Calculated properties

At the DFT-r2SCAN level, triclinic I₆LiMnTl₂ [No. 2] shows a Curie temperature of 44 K, a TMF of 56 K, a Curie–Weiss temperature of 56 K and a spin wave (SW) bandwidth WSW of 13 meV.

At the HSE06+SOC level, electrons in BaCaO2 [Pnma] shows a maximum PF/τ at 300 K of 3.6 ×10¹⁰ W/(m K² s), a maximum PF/τ at 600 K of 11 ×10¹⁰ W/(m K² s) and a maximum PF/τ at 900 K of 24 ×10¹⁰ W/(m K² s).

According to DFT-r2SCAN, 197Au Mössbauer spectroscopy of orthorhombic AsAu₂Na₄Sb [No. 38] has a Mössbauer quadrupole splitting of gold of -4.74 mm/s, an EFG Vzz (Au) of -42.7 ×10²¹ V/m² and an Au quadrupolar asymmetry parameter ηQ of 0.54.

At the r2SCAN+rVV10 level, 189Os Mössbauer spectroscopy of monoclinic Br₈H₂NaOs [No. 12] shows an Os Mössbauer isomer shift with respect to the ¹⁸⁹Ir source of 0.30 mm/s, an eQV_zz(Os) of -4.85 mm/s, an EFG Vzz (Os) of -6.80 ×10²¹ V/m² and an Os quadrupolar asymmetry parameter ηQ of 0.74.

According to r2SCAN+rVV10, rhombohedral HgI₆PaTl₂ [No. 146] has an EFG Vzz (Hg) of -0.188 ×10²¹ V/m², a Hg quadrupolar asymmetry parameter ηQ of 0.00, an unsigned quadrupole coupling constant (QCC) of Hg of 1.76 MHz and a maximum mercury nuclear quadrupole resonance (NQR) frequency of 0.881 MHz.

According to HSE06+SOC, electrons in C4H14F5N2Sc [Ibam] has a Seebeck coefficient S at T = 600 K and doping concentration 1e+18 cm⁻³ of -834 uV/K, a Seebeck coefficient S at T = 600 K and doping concentration 1e+19 cm⁻³ of -636 uV/K, a Seebeck coefficient S at T = 600 K and doping concentration 1e+20 cm⁻³ of -437 uV/K and a Seebeck coefficient S at T = 600 K and doping concentration 1e+21 cm⁻³ of -236 uV/K.

At the DFT-r2SCAN level, hexagonal AuC₂SiTa₄ [No. 187] shows an EFG Vzz (Au) of -42.9 ×10²¹ V/m², an Au quadrupolar asymmetry parameter ηQ of 0.00, an unsigned quadrupole coupling constant (QCC) of Au of 567 MHz and a maximum gold nuclear quadrupole resonance (NQR) frequency of 284 MHz.

At the DFT-r2SCAN level, orthorhombic Au₂LaPd [No. 63] shows a La quadrupolar asymmetry parameter ηQ of 0.14.

At the GW (G0W0 from r2SCAN) level, cubic PRhSe [No. 198] shows a computed Eg^dir of 1.93 eV, a quasi-particle pole strength at the valence band top of 0.77, a quasiparticle renormalization factor Z at the CBM of 0.76, a computed SOC-corrected band gap of 1.60 eV and a computed minimum direct band gap with spin-orbit coupling of 1.91 eV.

According to r2SCAN+rVV10 with HSE06 band edges, the S_N defect in monoclinic C₆H₅Cu₂N₅ [No. 14] (Wyckoff position 4e at (0.29, 0.06, 0.78), chemical potentials fixed by the host's decomposition products) (remark: further charges may be stable) has a defect formation energy at the valence band maximum (q = +1) of 0.85 eV.

According to DFT-r2SCAN, hexagonal Au₂Mg₃Sr [No. 191] has an EFG Vzz (Au) of 12.6 ×10²¹ V/m², an Au quadrupolar asymmetry parameter ηQ of 0.04, an unsigned quadrupole coupling constant (QCC) of Au of 166 MHz and a maximum gold nuclear quadrupole resonance (NQR) frequency of 83.2 MHz.

At the r2SCAN+SOC level, monoclinic Fe₂Hf₂Ti₃ [No. 12] shows a μ_orb of Hf (spins ∥ [1 0 −0.02]) of -0.001 μ_B, a μ_orb of Fe (spins ∥ [1 0 −0.02]) of 0.020 μ_B, an orbital moment μL of Hf for b-axis magnetisation of -0.005 μ_B and an orbital moment μL of Fe for b-axis magnetisation of 0.022 μ_B.

According to HSE06+SOC, holes in Bi3InSe6 [R3m] has a maximum PF/τ at 300 K with a Seebeck coefficient of at least 100 μV/K in magnitude of 2.0 ×10¹⁰ W/(m K² s) and a maximum PF/τ at 600 K with a Seebeck coefficient of at least 100 μV/K in magnitude of 7.9 ×10¹⁰ W/(m K² s).

At the DFT-r2SCAN level, orthorhombic CoPt₂ [No. 63] shows a mean ε2 over 800–2500 nm (interband only, no Drude term) of 62.

At the DFT-r2SCAN level, hexagonal AlHfPt [No. 190] shows an EFG Vzz (Hf) of 14.6 ×10²¹ V/m², a Hf quadrupolar asymmetry parameter ηQ of 0.69, an unsigned quadrupole coupling constant (QCC) of Hf of 1190 MHz and a maximum hafnium nuclear quadrupole resonance (NQR) frequency of 242 MHz.

At the r2SCAN with HSE06 band edges level, the Pb_Bi defect in rhombohedral Bi₃LuO₆ [No. 148] (optimal growth conditions for forming the defect) (remark: further charges may be stable) shows a formation energy for EF in the middle of the band gap of -0.12 eV.

According to DFT-HSE06, a randomly mixed alloy of Gd₂.₆₆₇Y₀.₃₃₃GaO₆ [No. 36] has a computed energy band gap of 5.29 eV.

At the r2SCAN+SOC level, tetragonal Co₄Ga₅Zn [No. 123] shows a magnetocrystalline anisotropy K of 0.17 MJ/m³ and a magnetic anisotropy energy (MAE) of 0.032 meV per magnetic atom.

At the r2SCAN+U shifted to the HSE06 gap level, rhombohedral CeO₄U [No. 166] shows a refractive index at 589 nm of 1.71.

According to r2SCAN+rVV10, a pyrite-type PdSb₂(100)/TaN(112̄0) [P6̄2m] stack has a contact potential difference of -0.58 eV.

At the G0W0 from r2SCAN, plus r2SCAN's shift by spin-orbit coupling level, marcasite FeTe₂ (at the r2SCAN geometry) shows a computed energy band gap of 0.60 eV. Experimentally, it has a band gap of 0.92 eV (thermal gap).

According to r2SCAN+rVV10 with HSE06 band edges, a sillenite Bi₁₂SiO₂₀(110)/trigonal Ag₂BaS₂(101̄1) stack (remark: this method missed its lab check) has a conduction band offset of the film with respect to the substrate of 0.09 eV.

According to DFT-r2SCAN, NiFe(BO3)2 [R-3] has a magnon stiffness of 54 meV Å² and an Aex of 1.5 pJ/m.

According to r2SCAN+rVV10, rhombohedral AuBi₆Pd [No. 148] has an EFG Vzz (Pd) of 1.16 ×10²¹ V/m², an unsigned quadrupole coupling constant (QCC) of Pd of 18.6 MHz, a maximum palladium nuclear quadrupole resonance (NQR) frequency of 5.57 MHz, an EFG Vzz (Au) of 10.8 ×10²¹ V/m² and an Au quadrupolar asymmetry parameter ηQ of 0.00.

According to r2SCAN+SOC, trigonal MoS₂Se₆W₃ [No. 156] (remark: The undoped crystal's own electrons and holes change the coefficient by 10 μV/K or more up to 10¹⁸ per cm³ at 600 K and up to 10¹⁹ at 900 K, and the second set's often at heavier doping and lower temperature too. Those values, of which some even have their sign reversed, hang on the gap, and on giving electrons and holes the same relaxation time. r2SCAN usually makes a gap too narrow. HSE06 gives these bands a gap of 0.78 eV) has a Seebeck coefficient along c at zero doping and T = 300 K of 1128 uV/K, a Seebeck coefficient along c at zero doping and T = 600 K of 750 uV/K and a Seebeck coefficient along c at zero doping and T = 900 K of 557 uV/K.

At the HSE06+SOC level, holes in Cs2S2O8 [P21/c] (remark: The holes are so heavy that they may hop rather than move in bands, which the calculation assumes) shows a Seebeck coefficient S at T = 300 K and doping concentration 1e+18 cm⁻³ of 829 uV/K, a Seebeck coefficient S at T = 300 K and doping concentration 1e+19 cm⁻³ of 631 uV/K, a Seebeck coefficient S at T = 300 K and doping concentration 1e+20 cm⁻³ of 432 uV/K and a Seebeck coefficient S at T = 300 K and doping concentration 1e+21 cm⁻³ of 230 uV/K.

According to DFT-r2SCAN, monoclinic Pt₈RuV₂ [No. 12] has a V quadrupolar asymmetry parameter ηQ of 0.06 and a Ru quadrupolar asymmetry parameter ηQ of 0.37.

According to r2SCAN with HSE06 band edges, the Gaᵢ defect in monoclinic Ba₄Ga₂O₇ [No. 14] (optimal growth conditions for forming the defect) has a defect formation energy at the valence band maximum (q = +2) of -3.18 eV and a defect formation energy at the valence band maximum (q = +1) of -0.86 eV.

At the HSE06+SOC level, hole carriers in monoclinic Bi₂Ge₃S₆ [No. 12] shows a Seebeck coefficient S at T = 300 K and doping concentration 1e+21 cm⁻³ of 23 uV/K.

At the r2SCAN+SOC level, tetragonal CoFeIr₂Mg₂Ta₂ [No. 115] shows an orbital contribution to the Fe magnetic moment with spins oriented along the c axis of 0.079 μ_B, an orbital moment of Ta for a-axis magnetisation of -0.008 μ_B and an orbital moment of Fe for a-axis magnetisation of 0.063 μ_B.

At the r2SCAN+rVV10 level, Cmc21 Si2N2O(100) on Cm ScAl3N4(010) [wurtzite (11-20)] shows a work of separation of 3.16 J/m^2 and an interface dipole (ID) of 0.56 eV.

At the HSE06+SOC level, orthorhombic MgN₄Ta₂ [No. 63] shows a thermoelectric power of the undoped crystal parallel to the a axis at 600 K of -258 uV/K.